Simulation summary

Crystal & Space group & System & Functional & Remark & Density of electronic states g(E) within roughly 0.4 eV on either side of the Fermi level [states/eV per atom] \\
\hline
LiFeI$_{4}$ & P2/m & ↑↓↑↓ spin stacking of (001) planes & rev-vdW-DF2 & - & 0.881 \\
Pt$_{4}$NiAg & P4/mmm & ↑↓↑↓ spin stacking of (110) planes & DFT (PBEsol) & doubtful: differences from other cells or methods may come from unequal k-meshes, smearings or other settings & 1.253 \\